{"formula": "Mn2CuGaN", "sg": "No. 123", "xc": "PET-OMat-S (machine-learned potential)", "remark": "not the ground state", "B0 [GPa]": 147}
{"formula": "Ca2PbBiO6", "sg": "No. 146", "xc": "MACE-MPA-0 (machine-learned potential)", "B0 [GPa]": 103}
{"formula": "CsLiInBi", "sg": "R3m", "xc": "PET-OMAD-S (machine-learned potential)", "B0 [GPa]": 16}
{"formula": "Sr3Sc2O6", "sg": "I4/mmm", "xc": "PBEsol", "B0 [GPa]": 112}
{"formula": "NbS", "sg": "I41md", "xc": "r2SCAN", "B0 [GPa]": 189}
{"formula": "Ba2In6Cd", "sg": "No. 164", "xc": "MACE-MPA-0 (machine-learned potential)", "B0 [GPa]": 30}
{"formula": "YZrFeGe2", "sg": "No. 12", "xc": "MACE-MPA-0 (machine-learned potential)", "B0 [GPa]": 106}
{"formula": "PdTe", "sg": "F-43m", "xc": "optB88-vdW", "B0 [GPa]": 65}
{"formula": "TaW7", "sg": "No. 65", "xc": "EAM (force field)", "B0 [GPa]": 293}
{"formula": "LaIrSiP", "sg": "No. 129", "xc": "PET-OMat-S (machine-learned potential)", "B0 [GPa]": 106}
{"formula": "Ti4C2PSe", "sg": "No. 187", "xc": "PBEsol", "B0 [GPa]": 189}
{"formula": "Se2Cl", "sg": "No. 12", "xc": "rev-vdW-DF2", "B0 [GPa]": 23}
{"formula": "WFeIr6", "sg": "No. 123", "xc": "MACE-MPA-0 (machine-learned potential)", "B0 [GPa]": 346}
{"formula": "HgMgTe2", "sg": "No. 186", "xc": "PBEsol", "B0 [GPa]": 39}
{"formula": "ZrRuCuAl", "sg": "No. 216", "xc": "MACE-MPA-0 (machine-learned potential)", "B0 [GPa]": 162}
{"formula": "LiZn2ScO4", "sg": "No. 40", "xc": "MACE-MPA-0 (machine-learned potential)", "B0 [GPa]": 106}